Calculated properties

Calculations on Ti4InGaC2 [P-6m2, #187] with r2SCAN yield a rigidity modulus of 113 GPa, a Young's modulus of 268 GPa, a lateral contraction ratio ν of 0.19, a theoretical density of 5.80 g cm⁻³, a bulk modulus of 144 GPa and a universal anisotropy index A^U of 0.05.

Calculations on EuMoO4F [P2_1/c, #14] with r2SCAN yield an energy above the hull (EAH) of 0.0 meV atom⁻¹, an atomization energy per atom of 5.67 eV per atom and a theoretical density of 5.38 g cm⁻³.

With r2SCAN, we obtain for SrRh6As4 [P-6m2] a K0 of 179 GPa.

With r²SCAN+rVV10, we obtain for K2SCl6 [Fm-3m, #225] a formation enthalpy of -1.2 eV per atom.

Calculations on C2H20CdN6O12S2 [P-1] with r²SCAN+rVV10 yield a hole effective mass mh* at 20° from the (100) normal of 2.7 m_0 and an effective mass of holes at 18° to the b-axis of 12 m_0.

Calculations on Hf6Zn23Si [Fm-3m, #225] with r2SCAN yield a formation enthalpy of -0.3 eV per atom.

Calculations on Co6RhPt [P4/mmm, #123] with r2SCAN yield an on-site magnetic moment m_Rh of 0.83 Bohr magnetons and an on-site magnetic moment m_Pt of 0.38 Bohr magnetons.

With r²SCAN+rVV10, we obtain for Cs6CdBr8 [Fm-3m] a volume of 47 Å³ per atom.

With r2SCAN, we obtain for Mn3CoAs4 [P2/m] a principal component of the electric field gradient at the cobalt site of -1.26 ×10²¹ V/m², a Co-site field-gradient asymmetry parameter of 0.71, an absolute value of the nuclear quadrupole coupling constant of cobalt of 12.7 MHz and a maximum cobalt nuclear quadrupole resonance (NQR) frequency of 2.59 MHz.

With r2SCAN, we obtain for SrLa2PtO5 [P4/mbm, #127] an average Bader charge of Sr of 1.64 e, an average Bader charge of La of 2.07 e, an average Bader charge of Pt of 0.69 e and an average Bader charge of O of -1.29 e.

Calculations on Ba3Gd(BO3)3 [R-3] with r2SCAN yield an average Bader charge of Ba of 1.62 e, an average Bader charge of Gd of 2.21 e, an average Bader charge of B of 2.39 e and an average Bader charge of O of -1.58 e.

With r²SCAN shifted to the HSE06 gap, we obtain for MgTiSiO5 [Cc, #9] an energy at which direct absorption first reaches 1 per micrometre of 4.83 eV, a calculated onset–gap separation (E_onset − E_gap) of 0.10 eV, an energy at which direct absorption first reaches 10 per micrometre of 5.00 eV, a direct contribution to the absorption coefficient at 589 nm of 0.00 per μm and a photovoltaic efficiency limit of a 0.5 μm film from direct optical transitions of 0.0 %.